{"compound": "NiPtTi2Si2(010)", "space_group": "P2_1/m, monoclinic", "system": "3.7 Å thin film", "method": "DFT (PBEsol)", "work function Φ [eV]": 4.58}
{"compound": "In3AlSc2N6", "space_group": "C2/m, monoclinic", "method": "DFT (PBE)", "remark": "doubtful: it includes the strain energy of another functional's geometry", "ΔEf [eV per atom]": -0.57}
{"compound": "TiO", "space_group": "P-6m2", "system": "(11-20) surface, 5.6 Å film", "method": "DFT (LDA)", "remark": "doubtful: it includes the strain energy of another functional's geometry", "specific surface energy [J/m²]": 2.76}
{"compound": "Ge2STe", "space_group": "Pm", "method": "DFT (PBE)", "length of lattice vector a [Å]": 4.329, "lattice parameter b [Å]": 4.009, "cell length c [Å]": 6.102}
{"compound": "TiZrBiNaO6", "space_group": "Cm, monoclinic", "method": "DFT (PBE)", "ΔEf [eV per atom]": -2.47}
{"compound": "MnCuCdAl", "space_group": "P4mm", "system": "(110) surface, 8.0 Å film", "method": "DFT (LDA)", "work function Φ [eV]": 4.55}
{"compound": "Ge3Si7", "space_group": "Cm, monoclinic", "method": "DFT (PBEsol)", "length of lattice vector a [Å]": 6.749, "lattice parameter b [Å]": 3.897, "cell length c [Å]": 16.05}
{"compound": "AlScGa4N6", "space_group": "Cm, monoclinic", "method": "MACE-MPA-0 (machine-learned potential)", "ΔEf [eV per atom]": -0.85}
{"compound": "TiHf3C4", "space_group": "Cmmm, orthorhombic", "method": "PW91", "remark": "doubtful: it includes the strain energy of another functional's geometry", "ΔEf [eV per atom]": -0.97}
{"compound": "rutile iridium oxide", "system": "point defect V_Ir[0], 24-atom simulation cell", "method": "DFT (PBE)", "mean radial displacement of the defect's first coordination shell (positive outward) [Å]": 0.102, "maximum host-atom displacement [Å]": 0.140}
{"compound": "SrLi4N2", "space_group": "I4_1/amd, tetragonal", "method": "DFT (PBEsol)", "directionally averaged hole effective mass (harmonic mean) [mₑ]": 4.307}
{"compound": "AlInSeTe", "space_group": "P3m1, trigonal", "system": "two-dimensional crystal, 1L", "method": "DFT (r2SCAN)", "theoretical minimum direct energy gap [eV]": 2.542}
{"compound": "hcp ruthenium", "space_group": "P6_3/mmc, hexagonal", "system": "point defect Co_Ru, 4.17% Co substitution", "method": "DFT (PBE)", "length of lattice vector a [Å]": 2.711, "cell length c [Å]": 4.279, "mean dopant-site bond length (CN = 12) [Å]": 2.666, "relative variation of the volume per atom [%]": -0.887}
{"compound": "VTiO4", "space_group": "P2_1, monoclinic", "method": "MACE-MPA-0 (machine-learned potential)", "cell volume per atom [Å^3/atom]": 11.7}
{"compound": "Mo2WS3Se3", "space_group": "Cm, monoclinic", "system": "two-dimensional crystal, 1L", "method": "PBE+D3(BJ)", "mean distance to the closest neighbouring atom [Å]": 2.445, "vertical distance between the top and bottom atoms [Å]": 3.439, "length of lattice vector a [Å]": 3.216, "lattice parameter b [Å]": 16.70}
{"compound": "CrSb2", "space_group": "Pnnm", "system": "(010) surface, 6.9 Å film", "method": "DFT (PBE)", "remark": "not the ground state", "D(E) averaged from about 0.2 eV below to about 0.2 eV above EF [states/eV per atom]": 0.601, "spin polarisation in the vicinity of the Fermi level [%]": 53.31, "maximum local spin moment [μ_B]": 3.341}